| formula | space group | case | theory | remark | result |
|---|---|---|---|---|---|
| ZnMg₂O₃ | P4/nmm | +3% uniaxial deformation along [100] | PBEsol | - | lowest ω_opt(Γ) (< 0 if imaginary) 109.1 cm⁻¹; Tr(κ_L)/3 at 300 K 11.20 W/m-K; lattice thermal conductivity κ_⊥ (normal to c) at 300 K 12.57 W/m-K; lattice thermal conductivity parallel to c (300 K) 8.448 W/m-K; average lattice thermal conductivity of the isotopically pure crystal at 300 K 11.40 W/m-K |
| Al₃InP₃Sb | P3m1 | - | HSE06 | - | lowest ω_opt(Γ) (< 0 if imaginary) 51.44 cm⁻¹ |
| Nb₂LuK₃O₈ | P3̄m1 | - | PBEsol | - | lowest ω_opt(Γ) (< 0 if imaginary) -27.20 cm⁻¹; mean clamped-ion dielectric constant 3.326; isotropically averaged refractive index n(λ → ∞) 1.824; n_e − n_o 0.030 |
| SnNb₅ | Cmmm | - | PET-OMAD-S (machine-learned potential) | - | lowest ω_opt(Γ) (< 0 if imaginary) 86.96 cm⁻¹ |
| NbCs₂O₃F | I4mm | using the Rb₂NbO₃F cell parameters | r2SCAN | - | lowest ω_opt(Γ) (< 0 if imaginary) -79.92 cm⁻¹; mean clamped-ion dielectric constant 4.006; isotropically averaged refractive index n(λ → ∞) 2.002; n_e − n_o -0.232 |
| CuNb₄Sc | P4/mmm | - | PET-MAD-S 1.6 (machine-learned potential) | - | lowest ω_opt(Γ) (< 0 if imaginary) -37.93 cm⁻¹ |
| Pb₂Mg₂Cs₄As₃P | Fmm2 | - | PBEsol | - | lowest ω_opt(Γ) (< 0 if imaginary) -69.61 cm⁻¹ |
| MnCaF₆ | R3̄ | (0001) biaxial strain, ε = +0.5% | r2SCAN | doubtful: it relaxed to a cell whose proportions differ from the given one's by over 8% | lowest ω_opt(Γ) (< 0 if imaginary) 104.1 cm⁻¹ |